Simulation summary

- pseudomorphic Al0.25Ga0.75N on GaN(0001), Al atom (bonded to 3 N at 1.81 Å; 2.4 Å from the defect's centre; 3.4 Å into the Al0.25Ga0.75N from the interface at the N face (000-1) of GaN) at an N vacancy (charge +3; 4.1 Å into the Al0.25Ga0.75N from the interface at the N face (000-1) of GaN) in a stack: r2SCAN ΔSCF on HSE06 geometries (remark: atoms' shifts narrowly missed their lab check; one small model of the interface; the alloy is an ordered stand-in; a final state kept from drawing electrons into an empty level; the frozen core made Al's shifts 12% off in test molecules) Al 2p CLS vs. the same atom with the defect absent 1.67 eV
- amorphous In3GaZn2O8 capped with amorphous Al2O3, Al atom (bonded to 4 O at 1.73 to 1.85 Å; 2.5 Å from the defect's centre; 5.1 Å into the amorphous Al2O3 from the interface) at an O vacancy with added F (charge +1; 5.1 Å into the amorphous Al2O3 from the interface) in a stack: r2SCAN ΔSCF on HSE06 geometries (remark: atoms' shifts narrowly missed their lab check; one small model of the interface; the frozen core made Al's shifts 12% off in test molecules) Al 2p chemical shift from the average binding energy in the bulk-like region of the amorphous Al2O3 in the absence of the defect 0.49 eV
- amorphous Al2O3 on single-layer WSe2, Al atom (bonded to 4 O at 1.68 to 1.84 Å; 1.7 Å from the defect's centre; 2.4 Å into the amorphous Al2O3 from the interface) at an O dangling bond (backed by two Al) (charge -1; 1.5 Å into the amorphous Al2O3 from the interface) in a stack: PBEsol ΔSCF on HSE06+D3(BJ) geometries (remark: atoms' shifts narrowly missed their lab check; one small model of the interface; the frozen core made Al's shifts 12% off in test molecules) Al 2p CLS vs. the same atom with the defect absent -1.33 eV, Al 2p binding-energy shift excluding final-state screening, vs. the same atom with no defect -1.31 eV, final-state relaxation contribution to the Al 2p BE shift vs. the same atom with no defect -0.02 eV
- hexagonal La2O3 (P-3m1), Al on La's site next to interstitial H, charge +1, atom: Al with 4 O at 1.79 to 1.80 Å, part of the defect: r2SCAN ΔSCF (remark: such values missed their lab check, which had only other elements) ΔE_B(Al 2p) relative to Al_La (q = 0) 0.01 eV, Al 2p initial-state CLS vs. Al_La (q = 0) 0.01 eV, core-hole screening contribution to the Al 2p binding-energy shift with respect to substitutional Al_La with charge 0 0.00 eV
- Al2O3 on 4H-SiC(0001), Al atom (bonded to 4 O at 1.80 to 1.98 Å and 1 Al at 2.71 Å; 1.5 Å from the defect's centre; 1.5 Å into the amorphous Al2O3 from the interface at the C face (000-1) of 4H-SiC) at an O vacancy (charge 0; 2.1 Å into the amorphous Al2O3 from the interface at the C face (000-1) of 4H-SiC) in a stack: r2SCAN ΔSCF on HSE06 geometries (remark: atoms' shifts narrowly missed their lab check; one small model of the interface; the frozen core made Al's shifts 12% off in test molecules) Al 2p CLS vs. the same atom with the defect absent -0.97 eV
- amorphous SiO2 capped with amorphous Al2O3, Al atom (bonded to 4 O at 1.71 to 1.83 Å; 3.0 Å from the defect's centre; 5.4 Å into the amorphous Al2O3 from the interface) at an O vacancy (charge 0; 5.2 Å into the amorphous Al2O3 from the interface) in a stack: PBEsol ΔSCF on HSE06 geometries (remark: atoms' shifts narrowly missed their lab check; one small model of the interface; the frozen core made Al's shifts 12% off in test molecules) Al 2p CLS vs. the same atom with the defect absent -0.23 eV, Al 2p binding-energy shift excluding final-state screening, vs. the same atom with no defect -0.07 eV, final-state relaxation contribution to the Al 2p BE shift vs. the same atom with no defect -0.16 eV
- amorphous Al2O3 on β-Ga2O3(-201), Al atom (bonded to 5 O at 1.76 to 2.04 Å; 3.2 Å from the defect's centre; 3.8 Å into the amorphous Al2O3 from the interface) at an O vacancy (charge +2; 1.9 Å into the amorphous Al2O3 from the interface) in a stack: HSE06 ΔSCF (remark: atoms' shifts narrowly missed their lab check; one small model of the interface; the glass has partly ordered; the frozen core made Al's shifts 12% off in test molecules) Al 2p CLS vs. the same atom with the defect absent 1.49 eV
- Al2O3/Si(001) interface, Al atom (bonded to 3 O at 1.81 to 1.96 Å and 1 Al at 2.66 Å; 1.3 Å from the defect's centre; 4.6 Å into the amorphous Al2O3 from the interface) at an O vacancy (charge 0; 3.8 Å into the amorphous Al2O3 from the interface) in a stack: r2SCAN ΔSCF on HSE06 geometries (remark: atoms' shifts narrowly missed their lab check; one small model of the interface; includes a wider rearrangement of the stack; the frozen core made Al's shifts 12% off in test molecules) Al 2p CLS vs. the same atom with the defect absent -0.67 eV
- wurtzite AlN (P63mc), Y on Al's site next to interstitial N, charge +3, atom: Al with 6 N at 1.82 to 2.33 Å and 1 Al at 2.63 Å, 2.3 Å from the defect: r2SCAN ΔSCF (remark: such values missed their lab check, which had only other elements; an unsure alignment) Al 2p core-level shift relative to the perfect crystal 1.98 eV, initial-state term of ΔE_B(Al 2p) (defective minus perfect crystal) 2.06 eV
- corundum (aluminum(III) oxide), C_Al-La_Al, charge +1, atom: Al with 6 O at 1.79 to 2.25 Å, 3.1 Å from the defect: r2SCAN ΔSCF (remark: such values missed their lab check, which had only other elements) Al 2p core-level shift relative to the perfect crystal 0.64 eV, initial-state term of ΔE_B(Al 2p) (defective minus perfect crystal) 0.62 eV, ΔE_B(Al 2p) due to final-state effects (vs. the pristine host) 0.02 eV
- amorphous InGa3Zn2O8 capped with amorphous Al2O3, Al atom (bonded to 4 O at 1.73 to 1.80 Å; 3.4 Å from the defect's centre; 2.3 Å into the amorphous Al2O3 from the interface) at an O vacancy (charge +2; 1.2 Å into the amorphous Al2O3 from the interface) in a stack: PBEsol ΔSCF on HSE06 geometries (remark: atoms' shifts narrowly missed their lab check; one small model of the interface; includes a wider rearrangement of the stack; atoms move off their sites; the frozen core made Al's shifts 12% off in test molecules) Al 2p CLS vs. the same atom with the defect absent 0.89 eV, Al 2p binding-energy shift excluding final-state screening, vs. the same atom with no defect 0.90 eV, final-state relaxation contribution to the Al 2p BE shift vs. the same atom with no defect -0.01 eV
- Al2O3-covered, cation-terminated In0.5Ga0.5As(001), Al atom (bonded to 4 O at 1.75 to 1.80 Å; 2.0 Å from the defect's centre; 3.4 Å into the amorphous Al2O3 from the interface) at an O vacancy (charge +2; 1.7 Å into the amorphous Al2O3 from the interface) in a stack: HSE06 ΔSCF (remark: atoms' shifts narrowly missed their lab check; one small model of the interface; the alloy is an ordered stand-in; the frozen core made Al's shifts 12% off in test molecules) Al 2p CLS vs. the same atom with the defect absent 1.52 eV